Computed values

* Int2 (In(OH)2(H2O)-AsH2 + HF, In–As cleavage, InAs cluster model, aq.), 1 further explicit water, etchant at 1 mol/L, a path on which the metal first binds the new group; at this point: with the bond whole and a new group other than water on the metal: ωB97M-V/SMD//B3LYP-D4 In–As(leaving group) Wiberg bond index 0.57, IAO charge on the central In atom 1.49 e, IAO atomic charge on the departing As atom 0.32 e, Wiberg bond index of the newly formed In–F bond 0.40
* first intermediate of In–As bond scission in In(OH)2(H2O)-AsH2 (InAs cluster model) by HF in water, 2 further explicit waters, etchant at 1 mol/L, a path on which the metal first binds the new group; at this point: with the bond whole and a new group other than water on the metal: ωB97M-V/SMD//B3LYP-D4 In–As(leaving group) Wiberg bond index 0.99, IAO charge on the central In atom 1.34 e, IAO atomic charge on the departing As atom -0.11 e, Wiberg bond index of the newly formed In–F bond 0.39